Task: estimate the r²SCAN result for MgZnO₂:Mo (space group Pmc2₁) with Mo substituting 6.25% of Zn, [Mo_Zn] = 1.3×10²¹ cm⁻³ (ordered alloy, periodic array of neutral dopants, at the undoped r2SCAN lattice, site symmetry 1, no spin-orbit coupling) (remark: not checked against measurements; another form is close in energy, and other methods may prefer it; dopant states pin the Fermi level, so the carrier count is an estimate).
Answer: calculated mean energy of the majority-spin Mo d level in the gap (above the valence band edge) 1.96 eV, calculated bottom of the majority-spin Mo d level in the gap (above the valence band edge) 1.87 eV, calculated top of the majority-spin Mo d level in the gap (above the valence band edge) 2.05 eV, filling of the majority-spin Mo d level in the gap 100 % and share on Mo of the majority-spin Mo d level in the gap 79 %